Formula & Case & Method & Remark & Thermochemical threshold energy at 0 K [eV] \\
\hline
gas-phase dissociative ionization e⁻ + Ta(NtBu) → Ta⁺ + NtBu + 2 e⁻ & - & ωB97M-V//ωB97X-D3(BJ) & not checked against measurements; an atom's spin-orbit lowering may be too small & 13.22 \\
reaction InCl(NH₃)(g) + e⁻ → In(NH₃)⁺(g) + Cl(g) + 2e⁻ & - & CCSD(T)//ωB97X-D3(BJ) & not checked against measurements & 9.44 \\
gas-phase dissociative electron attachment e⁻ + SiH3(Me-amd) → SiH3⁻ + Me-amd & Me-amd: N,N'-dimethylacetamidinato & PBE0-D3(BJ)//ωB97X-D3(BJ) & not checked against measurements & 2.40 \\
polar dissociation of an isolated MoHF₂ molecule to MoHF⁺ and F⁻ by electron impact & - & PBE0-D3(BJ)//ωB97X-D3(BJ) & not checked against measurements & 10.59 \\
reaction TaF₅(AsH₃)(g) + e⁻ → TaF₅⁻(g) + AsH₃(g) & - & PBE0-D3(BJ)//ωB97X-D3(BJ) & not checked against measurements & -0.66 \\
dissociative ionization of gaseous Si(SiH₃)F₂ by electron impact to give SiF₂ + SiH₃⁺ + 2 e⁻ & - & CCSD(T)//ωB97X-D3(BJ) & not checked against measurements & 9.24 \\
ionizing electron–molecule collision e + Bi(OH) → OH + Bi⁺ + 2e in the gas phase & - & PBE0-D3(BJ)//ωB97X-D3(BJ) & not checked against measurements; an atom's spin-orbit lowering may be too small & 10.06 \\
dissociative electron attachment to gas-phase CH₂ClI yielding CH₂I⁻ + Cl & - & CCSD(T)//ωB97X-D3(BJ) & not checked against measurements & 2.19 \\
dissociative electron attachment to gas-phase RuOF₄ yielding RuOF₃⁻ + F & - & CCSD(T)//ωB97X-D3(BJ) & not checked against measurements; some of this molecule's thresholds have a large triples correction; a ground state's spin is unsure & -0.58 \\
gas-phase dissociative electron attachment e⁻ + ReO(OMe) → Re(OMe) + O⁻ & - & PBE0-D3(BJ)//ωB97X-D3(BJ) & not checked against measurements & 5.63 \\
the gas-phase dissociative ionization e⁻ + SbCl2(NMe2) → SbCl2 + NMe2⁺ + 2 e⁻ & - & B2GP-PLYP-D3(BJ)//ωB97X-D3(BJ) & not checked against measurements; a ground state's spin is unsure; the ion is taken intact, though it has a lower isomer & 11.25 \\
gas-phase ion-pair formation e⁻ + Rh(EtCp)(C2H4)2 → Rh(C2H4)2⁺ + EtCp⁻ + e⁻ & - & B2GP-PLYP-D3(BJ)//ωB97X-D3(BJ) & not checked against measurements; a ground state's spin is unsure & 8.99 \\
dissociative attachment (e + PdI → Pd⁻ + I, gas phase) & - & r²SCAN-D4//ωB97X-D3(BJ) & not checked against measurements; includes a large, rough spin-orbit shift & 1.64 \\
polar dissociation of an isolated XeF₄ molecule to XeF₃⁺ and F⁻ by electron impact & - & CCSD(T)//ωB97X-D3(BJ) & not checked against measurements & 9.67 \\
gas-phase EI fragmentation pathway SiH₂I₂ + e⁻ → SiH₂I + I⁺ + 2e⁻ & - & ωB97M-V//ωB97X-D3(BJ) & not checked against measurements & 13.37 \\
dissociative electron attachment to gas-phase CH₂OH yielding H⁻ and HOCH & parent molecule: hydroxymethyl radical & ωB97M-V//ωB97X-D3(BJ) & not checked against measurements & 2.68 \\
gas-phase dissociative ionization e⁻ + SnMe(NMe2)2 → SnMe(NMe2) + NMe2⁺ + 2 e⁻ & - & PBE0-D3(BJ)//ωB97X-D3(BJ) & not checked against measurements; a ground state's spin is unsure; the ion is taken intact, though it has a lower isomer & 9.70 \\
electron-impact ion-pair formation from gas-phase Zr(NH₂)₃ yielding Zr(NH₂)₂⁺ and NH₂⁻ & - & CCSD(T)//ωB97X-D3(BJ) & not checked against measurements & 9.85 \\
gas-phase dissociative ionization e⁻ + ZrCp(OH)3 → Zr(OH)3 + Cp⁺ + 2 e⁻ & - & ωB97M-V//ωB97X-D3(BJ) & not checked against measurements & 12.27 \\
gas-phase dissociative ionization e⁻ + CoCp(CNMe) → CoCp + CNMe⁺ + 2 e⁻ & CNMe: methyl isocyanide & B2GP-PLYP-D3(BJ)//ωB97X-D3(BJ) & not checked against measurements & 13.49 \\
gas-phase ion-pair formation e⁻ + MoCp(CO)3 → Mo(CO)3⁺ + Cp⁻ + e⁻ & - & r²SCAN-D4//ωB97X-D3(BJ) & not checked against measurements & 10.21 \\
gas-phase dissociative ionization e⁻ + BMe2(NCO) → BMe2 + NCO⁺ + 2 e⁻ & - & r²SCAN-D4//ωB97X-D3(BJ) & not checked against measurements & 17.36 \\
gas-phase dissociative ionization e⁻ + Ir(cod) → Ir⁺ + cod + 2 e⁻ & cod: 1,5-cyclooctadiene & B2GP-PLYP-D3(BJ)//ωB97X-D3(BJ) & not checked against measurements; includes a large, rough spin-orbit shift; a ground state's spin is unsure & 12.33 \\
the gas-phase dissociative ionization e⁻ + GaMe2(NC4H8) → GaMe2⁺ + NC4H8 + 2 e⁻ & ligand: pyrrolidino & B2GP-PLYP-D3(BJ)//ωB97X-D3(BJ) & not checked against measurements & 9.32 \\